formula, space group, functional, energy separation between the two highest valence bands [eV]
AgMg4(AsO4)3, "I-42d, No. 122", DFT-r2SCAN, 0.00
CuTaO3, "R-3, No. 148", DFT-r2SCAN, 0.00
FrAcPo2, "R-3m, No. 166", r²SCAN+rVV10, 0.00
Sr2CdO2Cl2, "C2/m, No. 12", DFT-r2SCAN, 0.00
CsTlGeSeS2, "C2/m, No. 12", r²SCAN+rVV10, 0.05
Rb2CdGeTe4, "I-42m, No. 121", r²SCAN+rVV10, 0.00
C6H5OF, "P21, No. 4", r²SCAN+rVV10, 0.05
PdS6I2, "P-1, No. 2", r²SCAN+rVV10, 0.35
RbV2SbO8, "C2/m, No. 12", DFT-r2SCAN, 0.26
ReSbO6, "P21/m, No. 11", DFT-r2SCAN, 0.02
Fr5PaO5, "C2/m, No. 12", r²SCAN+rVV10, 0.02
RbK2Tb(PO4)2, "P-3m1, No. 164", DFT-r2SCAN, 0.00
Li2TaNbO6, "R3, No. 146", DFT-r2SCAN, 0.00
Sr2YGaTe5, "Cmc21, No. 36", r²SCAN+rVV10, 0.00
C13H18O6, "C2, No. 5", r²SCAN+rVV10, 0.40
P15H, "P-1, No. 2", r²SCAN+rVV10, 0.17